Calculated properties

| Crystal | Space group | Method | Result |
|---|---|---|---|
| Zr₂OS₃ | C2/m, no. 12 | HSE06 | theoretical smallest direct band-gap energy Eg,dir 2.14 eV; theoretical fundamental gap including spin–orbit effects 1.95 eV |
| RhTi₆Sb₂ | P-62m, no. 189 | r²SCAN | mean Bader atomic volume of titanium 12.7 Å³; mean Bader atomic volume of rhodium 26.2 Å³; mean Bader atomic volume of antimony 29.2 Å³ |
| Ag₂SrBaAs₂ | P-3m1, no. 164 | r2SCAN+rVV10 | rigidity modulus 36.0 GPa; Young's modulus 88.8 GPa; ν 0.23; ρ 6.33 g/cm^3; modulus of hydrostatic compression 53.0 GPa; A^U 0.38 |
| Ni₂Mn₃ | P4/mmm, no. 123 | r²SCAN | number of 3d electrons per manganese atom in filled states 5.6; centre of gravity of the occupied Mn 3d states with respect to the Fermi energy -3.23 eV; number of 3d electrons per nickel atom in filled states 8.8; centre of gravity of the occupied Ni 3d states with respect to the Fermi energy -2.89 eV |